Calculated properties

HSE06 hybrid DFT gives hydrogen-occupied oxygen vacancy (one H) in a-In-Ga-Zn-O, metal atomic ratio In:Ga:Zn = 1:4:1 (mean over 6 sites with 3 Ga around the site) (remark: a learned potential made the glass; not checked against measurements; the RPA puts such levels lower in energy; some of its traps are shallow in r2SCAN, and may ionise in a larger cell) a transition level (1+/1-) below Ec of -0.45 eV and an energy of the conduction band minimum relative to the (+1/-1) transition level, after any downhill hop at each charge of -0.54 eV.

HSE06 (relaxed in HSE06) gives amorphous gallium zinc oxide (Ga:Zn = 2:1) with self-trapped holes forming a peroxide defect of charge +2 (on atoms within a few Å of an O site at the top of the valence band, originally bonded to Ga at 1.82 Å, Zn at 1.90 Å, Zn at 1.94 Å) (remark: a learned potential made the glass; not checked against measurements, and a related check on crystals missed; one site in one model) a transition level (2+/0) below Ec of 2.28 eV and a transition level (2+/0) above Ev of 1.01 eV.

HSE06 (relaxed in HSE06) predicts that nitrogen incorporated in place of oxygen in an amorphous In-Ga-O network (In-to-Ga ratio of 1 to 2) (at an O site originally bonded to Ga at 1.85 Å, In at 2.12 Å, In at 2.19 Å, Ga at 2.21 Å) (remark: a learned potential made the glass; not checked against measurements, and a related check on crystals missed; one site in one model; a lower form of another sort isn't counted) has a donor level (1+/0) below Ec of 0.01 eV, an acceptor level (0/1-) below Ec of 2.90 eV, a donor level (1+/0) above Ev of 2.93 eV and an acceptor level (0/1-) above Ev of 0.04 eV.

HISS predicts that N_O in amorphous In-Ga-Zn-O (In:Ga:Zn = 2:1:1) (at an O site originally bonded to Ga at 1.79 Å, Zn at 1.93 Å, In at 2.08 Å) (remark: a learned potential made the glass; not checked against measurements, and a related check on crystals missed; a single hole may be bound too weakly; one site in one model) has a donor level (1+/0) below Ec of 1.18 eV, an acceptor level (0/1-) below Ec of 0.14 eV, a donor level (1+/0) above Ev of 2.07 eV and an acceptor level (0/1-) above Ev of 3.11 eV.

r2SCAN meta-GGA gives O_i defect in amorphous In-Zn oxide, cation ratio In:Zn = 1:2 (at a site where it rests at charge 0 as a peroxide ion, with O bonded to Zn at 1.95 Å, Zn at 2.30 Å, In at 2.31 Å, and O bonded to Zn at 1.93 Å, Zn at 2.11 Å, Zn at 2.41 Å) (remark: a learned potential made the glass; not checked against measurements, and a related check on crystals missed; the RPA puts such levels lower in energy; one site in one model) a transition level (0/2-) below Ec of 0.40 eV.

DD-RSH-CAM predicts that arsenic incorporated on the oxygen sublattice (As(O)) in rutile stannic oxide (remark: an unsure finite-size correction; the host's gap may be too wide; this method missed its lab check) has a transition level (5+/3+) below Ec of 1.25 eV.

DD-PBE0 gives H_i defect in amorphous In-Zn oxide, cation ratio In:Zn = 5:1 (174-atom sample no. 1) (remark: a learned potential made the glass; not checked against measurements) a conduction band minimum minus the (+1/-1) transition level from the lowest formation energy over sites in each charge state (only the hydride included for -1) of -0.95 eV and a thermodynamic (+1/-1) level measured downwards from the conduction band minimum, with the site optimized separately for each charge state of -0.55 eV.

HSE06 hybrid DFT predicts that interstitial O in amorphous In-Ga-Zn oxide (In:Ga:Zn = 1:1:4) (at a site where it rests at charge 0 as a peroxide ion, with O bonded to Zn at 2.00 Å, In at 2.23 Å, and O bonded to Zn at 1.97 Å, Zn at 1.98 Å) (remark: a learned potential made the glass; not checked against measurements, and a related check on crystals missed; a single hole may be bound too weakly; one site in one model; includes a lasting rearrangement of the glass; a lower form of another sort isn't counted) has an acceptor level (0/1-) below Ec of 0.69 eV, a double acceptor level (1-/2-) below Ec of 1.32 eV, an acceptor level (0/1-) above Ev of 1.71 eV and a double acceptor level (1-/2-) above Ev of 1.07 eV.